LiYW2O8 in P2/c was studied in DFT (r2SCAN), where its nearest neighbours (W–O) equals 1.78 Å, its nearest neighbours (Li–O) equals 2.03 Å and its nearest neighbours (Y–O) equals 2.22 Å.